Simulation summary

NaLi3Te2 (space group P-4m2); RPA@r2SCAN (remark: doubtful: it includes the strain energy of another functional's geometry); formation energy from the elements -1.17 eV per atom
SrLaPt2Zn2 (space group P-3m1); BEEF-vdW; formation energy from the elements -0.83 eV per atom